{"formula": "orthorhombic Rb2Cu3S4", "sg": "No. 69", "xc": "r²SCAN", "density [g/cm³]": 3.766, "mean distance to the nearest neighbour [Å]": 2.525, "lattice constant a [Å]": 6.205, "lattice constant b [Å]": 9.802, "lattice constant c [Å]": 14.20, "mean distance from the Cu site to its 4 nearest neighbours [Å]": 2.308}
{"formula": "orthorhombic Ba2TiSnO6", "sg": "No. 25", "xc": "GGA-PBE", "electron effective mass [m_e]": 0.36}
{"formula": "orthorhombic Dy11Fe4Tl4In5", "sg": "No. 65", "xc": "GGA-PBE", "lattice constant a [Å]": 14.43, "lattice constant b [Å]": 21.52, "lattice constant c [Å]": 3.738}
{"formula": "monoclinic Ti3Al4", "sg": "No. 12", "xc": "r²SCAN", "density of states within about 0.2 eV of the Fermi level [states/eV per atom]": 0.647}
{"formula": "trigonal WNbSe2Te2", "sg": "No. 156", "case": "(0001) biaxial strain, ε∥ = +1.6%, ε⊥ = 0", "xc": "DFT-LDA", "remark": "doubtful", "density of states within about 0.4 eV of the Fermi level [states/eV per atom]": 0.473}
{"formula": "IrP2", "sg": "P21/c", "xc": "SevenNet-l3i5 (machine-learned potential)", "volume [Å³/atom]": 15.5}
{"formula": "orthorhombic BaSrHfTiO6", "sg": "No. 47", "case": "under uniaxial strain of -3% in the [001] direction", "xc": "AM05+U", "calculated smallest direct gap [eV]": 2.541}
{"formula": "trigonal ordered WS1.25Te0.75", "sg": "No. 156", "case": "under uniaxial strain of +1% in the [1-100] direction", "xc": "PBE+D3(BJ)", "lattice constant a [Å]": 3.296, "lattice constant c [Å]": 25.48, "density [g/cm³]": 8.921, "mean distance to the nearest neighbour [Å]": 2.519, "shortest distance from S to its first shell of neighbours [Å]": 2.416, "longest distance from S to its first shell of neighbours [Å]": 2.445}
{"formula": "orthorhombic CdPb3STe3", "sg": "No. 25", "xc": "GGA-PBE", "formation energy [eV/atom]": -0.30}
{"formula": "trigonal TaNb3V2N6", "sg": "No. 156", "case": "(0001) biaxial strain, ε = +0.75%", "xc": "r²SCAN", "strain normal to the (0001) plane [%]": -0.245}
{"formula": "monoclinic YScN2", "sg": "No. 12", "case": "ordered variant in C2/m", "xc": "GGA-PBEsol", "volume [Å³/atom]": 12.8}
{"formula": "trigonal C3Si", "sg": "No. 156", "case": "applied [0001]–[1-100] shear of +1.2%", "xc": "GGA-PBEsol", "energy relative to the unstrained cell [meV/atom]": 0.729, "shear stress [GPa]": 2.422}
{"formula": "GeSi3O8", "sg": "C2/m", "xc": "GLLB-SC", "calculated band gap [eV]": 6.73}
{"formula": "cubic NbRu2Ag", "sg": "No. 225", "xc": "GGA-PBE", "volume [Å³/atom]": 15.7}
{"formula": "trigonal Pb4Si3C", "sg": "No. 156", "xc": "SevenNet-l3i5 (machine-learned potential)", "remark": "without LO-TO splitting", "highest zone-center phonon [cm-1]": 444}
{"formula": "trigonal SnSbCl", "sg": "No. 156", "case": "under 2 GPa", "xc": "DFT-LDA", "calculated band gap [eV]": 0.00}